* rutile GeO2 (P42/mnm), missing germanium atom, charge -2, spin 1, about Ci symmetry, nucleus: O with 2 Ge at 1.77 to 1.78 Å, 2.77 Å from the atom with the most spin, mean of 2 alike: HSE principal component of A(¹⁷O) with the smallest absolute value -1.65 MHz, intermediate-magnitude principal value of the ¹⁷O hyperfine tensor -2.21 MHz, ¹⁷O HFC principal value A_ii (greatest in magnitude) -6.90 MHz, core contribution to the ¹⁷O Fermi contact term 1.30 MHz
* MgO, carbon replacing oxygen, charge -1, spin 1/2, about D3d symmetry, nucleus: O with 6 Mg at 2.10 to 2.11 Å, 5.95 Å from the atom with the most spin, mean of 6 alike: HSE principal component of A(¹⁷O) with the smallest absolute value -0.20 MHz, intermediate-magnitude principal value of the ¹⁷O hyperfine tensor -0.23 MHz, ¹⁷O HFC principal value A_ii (greatest in magnitude) -0.75 MHz, core contribution to the ¹⁷O Fermi contact term 0.10 MHz
* alpha-quartz SiO2 (P3221), pair made of gallium replacing silicon and carbon replacing silicon, charge 0, spin 1/2, about C1 symmetry, nucleus: O with 2 Si at 1.60 to 1.62 Å, 2.58 Å from the atom with the most spin: HSE principal component of A(¹⁷O) with the smallest absolute value 6.21 MHz, intermediate-magnitude principal value of the ¹⁷O hyperfine tensor 6.23 MHz, ¹⁷O HFC principal value A_ii (greatest in magnitude) -20.5 MHz, core contribution to the ¹⁷O Fermi contact term 7.14 MHz
* monoclinic HfO2 (P21/c), copper replacing hafnium, charge 0, spin 1/2, about C1 symmetry, nucleus: O with 2 Hf at 2.06 to 2.09 Å and 1 O at 2.35 Å, with the most spin: HSE (remark: a lower, rearranged state exists) principal component of A(¹⁷O) with the smallest absolute value 72.1 MHz, intermediate-magnitude principal value of the ¹⁷O hyperfine tensor 74.5 MHz, ¹⁷O HFC principal value A_ii (greatest in magnitude) -284 MHz, core contribution to the ¹⁷O Fermi contact term 102 MHz